Calculated properties

Formula, Space group, System, Method, Theoretical E_g [eV]
Hf2W2SeSTe6, "Pm, monoclinic", -, DFT-HSE06, 0.00
MoSeTe, "P-3m1, trigonal", under biaxial strain of -2.4% in the (0001) plane, HSE06@PBE, 0.86